DFT results

triclinic Rb2TeSeS4 (P1, #1); LDA (remark: doubtful: it includes the strain energy of another functional's geometry); formation enthalpy -0.59 eV atom⁻¹
IrPtAl$_2$ (P$\bar{3}$m1), 3 + 3 superlattice; PET-MAD-S 1.6 (machine-learned potential); formation enthalpy -1.00 eV atom⁻¹
K$_2$Ga$_2$O$_2$TeS (Pmm2), 1 + 1 superlattice; r²SCAN; formation enthalpy -1.23 eV atom⁻¹
Ba$_4$Cu$_3$Ag$_3$ (P2/m), 1 + 1 superlattice; r²SCAN; formation enthalpy -0.08 eV atom⁻¹
Mg$_2$Ag$_2$AsP (P4/nmm), 2 + 2 superlattice; GGA-PBEsol; formation enthalpy -0.30 eV atom⁻¹
SrLiCuO$_2$ (Imma), 1 + 1 superlattice; r²SCAN; formation enthalpy -1.89 eV atom⁻¹
Pb$_2$CdSnSe$_2$S$_2$ (P2/m), 2 + 2 superlattice; HSE (remark: doubtful: it includes the strain energy of another functional's geometry); formation enthalpy -0.51 eV atom⁻¹
Ti2Fe2Ir2AlGa (P-4m2), 2 + 2 superlattice; GGA-PBEsol; formation enthalpy -0.75 eV atom⁻¹
Y$_6$ZnCdN$_2$ (P4/mmm), 1 + 1 superlattice; GGA-PBEsol; formation enthalpy -0.81 eV atom⁻¹
SrY$_2$Se$_2$S$_2$ (P2/m), 1 + 1 superlattice; r²SCAN; formation enthalpy -2.34 eV atom⁻¹
TiTaRe$_4$ (F$\bar{4}$3m); r²SCAN; formation enthalpy -0.18 eV atom⁻¹
Sc$_3$InSe$_6$ (R3); rSCAN (remark: doubtful: it includes the strain energy of another functional's geometry); formation enthalpy -1.60 eV atom⁻¹
MgTaPtAu (P4mm), 3 + 3 superlattice; GGA-PBEsol; formation enthalpy -0.52 eV atom⁻¹
HgCdSSe (R3m); r²SCAN; formation enthalpy -0.49 eV atom⁻¹
Zn$_2$Cd$_2$SeTe$_3$ (R3m), 2 + 2 superlattice; GGA-PBEsol; formation enthalpy -0.43 eV atom⁻¹
Ag$_2$SnAsP (P2/m), 1 + 1 superlattice; HSE (remark: doubtful: it includes the strain energy of another functional's geometry); formation enthalpy 0.15 eV atom⁻¹
AgAuAl2 (Pm), 1 + 1 superlattice; GGA-PBEsol; formation enthalpy -0.26 eV atom⁻¹
Ru$_2$Ni$_4$Al$_2$C (P4/mmm); GGA-PBEsol; formation enthalpy -0.30 eV atom⁻¹
CaNiSnGe$_2$ (I4mm); GGA-PBEsol; formation enthalpy -0.44 eV atom⁻¹
YAgO$_2$ (P6$_3$/mmc); HSE; formation enthalpy -2.43 eV atom⁻¹
Ba$_2$CuZn$_4$Ge$_3$ (P$\bar{4}$m2); LDA; formation enthalpy -0.36 eV atom⁻¹
Ca2SiGeO6 (R-3m), 2 + 2 superlattice; SCAN; formation enthalpy -2.81 eV atom⁻¹
In$_2$BrCl (Pmmm), 3 + 3 superlattice; HSE; formation enthalpy -0.78 eV atom⁻¹
TiCo$_2$CuGa$_2$ (Amm2); PET-OMat-S (machine-learned potential); formation enthalpy -0.27 eV atom⁻¹